A (010)-oriented surface of HfPtSi2 in Pmc2_1, no. 26 (13.6-Å-thick slab) was studied in r2SCAN, where its work function equals 3.48 eV.

Within r2SCAN, a (110)-oriented surface of TiRu2Al in P4/mmm, no. 123 (10.7-Å-thick slab) is found to have a work function of 4.65 eV.